Simulation summary

DFT-r2SCAN predicts that scandium cobalt aluminum germanide (Sc3CoAl3Ge2) (space group P-62m) has a mean Bader atomic volume of scandium of 11.4 Å³, a mean Bader atomic volume of cobalt of 27.7 Å³, a mean Bader atomic volume of aluminum of 10.3 Å³ and a mean Bader atomic volume of germanium of 29.1 Å³.

DFT-r2SCAN predicts that AcBi2O4Br (space group P4/mmm) has a mean Bader atomic volume of bismuth of 21.1 Å³, a mean Bader atomic volume of actinium of 20.5 Å³, a mean Bader atomic volume of oxygen of 14.2 Å³ and a mean Bader atomic volume of bromine of 34.7 Å³.

DFT-r2SCAN gives cobalt palladium antimonide (Co3PdSb12) (space group R-3) a mean Bader atomic volume of cobalt of 13.8 Å³, a mean Bader atomic volume of palladium of 19.9 Å³ and a mean Bader atomic volume of antimony of 26.8 Å³.

r2SCAN+rVV10 gives C12H22Er2O23 (space group P1) a mean Bader atomic volume of erbium of 11.9 Å³, a mean Bader atomic volume of hydrogen of 3.0 Å³, a mean Bader atomic volume of carbon of 5.4 Å³ and a mean Bader atomic volume of oxygen of 15.4 Å³.

r2SCAN+rVV10 predicts that Ti3SbTe3 (space group P63/m) has a mean Bader atomic volume of titanium of 11.5 Å³, a mean Bader atomic volume of antimony of 30.1 Å³ and a mean Bader atomic volume of tellurium of 37.6 Å³.

DFT-r2SCAN predicts that Sc4Ir3In (space group P4/mmm) has a mean Bader atomic volume of scandium of 10.2 Å³, a mean Bader atomic volume of iridium of 26.4 Å³ and a mean Bader atomic volume of indium of 22.7 Å³.

DFT-r2SCAN gives barium silver oxide (BaAg6O4) (space group Pnna) a mean Bader atomic volume of silver of 19.9 Å³, a mean Bader atomic volume of barium of 23.3 Å³ and a mean Bader atomic volume of oxygen of 12.6 Å³.

DFT-r2SCAN predicts that ordered Ta0.8125Nb0.1875 (space group Amm2) has a mean Bader atomic volume of tantalum of 18.3 Å³ and a mean Bader atomic volume of niobium of 17.0 Å³.

DFT-r2SCAN gives the Y-Ni-Au compound Y5Ni2Au2 (space group Cmce) a mean Bader atomic volume of yttrium of 17.0 Å³, a mean Bader atomic volume of nickel of 26.6 Å³ and a mean Bader atomic volume of gold of 35.4 Å³.

r2SCAN+U predicts that strontium vanadium oxide (SrVO3) (space group I4/mcm) has a mean Bader atomic volume of strontium of 15.1 Å³, a mean Bader atomic volume of vanadium of 6.7 Å³ and a mean Bader atomic volume of oxygen of 11.9 Å³.

DFT-r2SCAN predicts that Sc2SnS (space group R-3m) has a mean Bader atomic volume of scandium of 11.8 Å³, a mean Bader atomic volume of tin of 34.9 Å³ and a mean Bader atomic volume of sulfur of 24.5 Å³.

DFT-r2SCAN gives MgVTeO6 (space group P-31c) a mean Bader atomic volume of magnesium of 5.1 Å³, a mean Bader atomic volume of vanadium of 6.8 Å³, a mean Bader atomic volume of tellurium of 8.5 Å³ and a mean Bader atomic volume of oxygen of 13.1 Å³.